Simulation summary

nonpolar o-phase (Pbcn) Hf$_{0.5}$Zr$_{0.5}$O$_{2}$ (101) film with 8 layers of metal ions and vacuum on both sides, indices based on a 4.9 × 5.7 × 5.2 Å unit cell, layered Hf/Zr ordering, 2 adsorbed H$_{2}$O per face, 41 Å² surface cell / r2SCAN+rVV10 (remark: not checked against measurements; it may have no barrier to the lower form; sensitive to the arrangement of H; only metastable) / cation interlayer relaxation Δd_7,8 vs. bulk (counted from the higher-E$_{vac}$ surface): -7.2 %